Calculated properties

DFT (r2SCAN) run on GaHfSc2C (space group P4/mmm) finished: formation energy = -0.76 eV per atom
DFT (LDA) run on Sn4CGe3 (space group P-4m2) (remark: doubtful: it includes the strain energy of another functional's geometry) finished: formation energy = 0.38 eV per atom